antipolar orthorhombic (Pbca) Hf0.5Zr0.5O2 with uncompensated vacancies on 1.56% of the O sites, clamped to the polar phase's (001) plane at 0% biaxial strain, in its own lowest orientation, one quasi-random Hf16Zr16O63 cell
functional: r2SCAN+rVV10
average QTAIM atomic charge of Hf: 2.73 e
average QTAIM atomic charge of Zr: 2.61 e
average QTAIM atomic charge of O: -1.36 e